First-principles data

CsTiPS5 (space group P-1) was studied in r2SCAN+rVV10, where its S 3p-band center vs. VBM (occupied states) equals -2.10 eV. Ga$_{5}$AgS$_{8}$ (space group P$\bar{4}$2m, #111) was studied in DFT-r2SCAN, where its S 3p-band center vs. VBM (occupied states) equals -3.29 eV. Within DFT-r2SCAN, SnInAuS$_{3}$ (space group Cmcm, #63) is found to have a Sn 5s-band center vs. VBM (occupied states) of -5.99 eV, a Sn 5p orbital occupancy per atom of 1.8, a S 3p orbital occupancy per atom of 4.6 and a S 3p-band center vs. VBM (occupied states) of -3.35 eV. Within r2SCAN+rVV10, AuLaBaTe$_{2}$S (space group Cmcm, #63) is found to have an Au 5d-band center vs. VBM (occupied states) of -3.86 eV, a Te 5s orbital occupancy per atom of 1.8, a Te 5s-band center vs. VBM (occupied states) of -10.54 eV, a Te 5p orbital occupancy per atom of 4.8, a Te 5p-band center vs. VBM (occupied states) of -2.02 eV and a S 3p orbital occupancy per atom of 4.9. In4IBr3 (space group Cmmm) was studied in r2SCAN+rVV10, where its Br 4p-band center vs. VBM (occupied states) equals -3.40 eV. In$_{3}$TeCl$_{7}$ (space group Cm, #8) was studied in r2SCAN+rVV10, where its Te 5p-band center vs. VBM (occupied states) equals -0.94 eV, its Cl 3p orbital occupancy per atom equals 5.4 and its Cl 3p-band center vs. VBM (occupied states) equals -2.44 eV. Within DFT-r2SCAN, Mo$_{3}$VGaS$_{8}$ (space group R3m, #160) is found to have a Mo 4d-band center vs. VBM (occupied states) of -3.32 eV, a S 3p orbital occupancy per atom of 4.4 and a S 3p-band center vs. VBM (occupied states) of -3.95 eV. Within r2SCAN+U, Ce$_{2}$I$_{3}$Cl$_{3}$ (space group P$\bar{6}$, #174) is found to have a Cl 3p-band center vs. VBM (occupied states) of -2.80 eV.